According to HSE06, a substitutional Mg impurity at the B site in h-BN (space group No. 194) (at the measured lattice, charge +1, spin 1, about C3v symmetry, nucleus: B with 3 N at 1.44 Å, 3.75 Å from the atom with the most spin, mean of 6 alike) (remark: in a test radical the isotropic part was over 25% off the all-electron value) has an isotropic ¹¹B hyperfine coupling a of 1.42 MHz and an axial ¹¹B hyperfine coupling b (A∥ = a + 2b) of 0.48 MHz.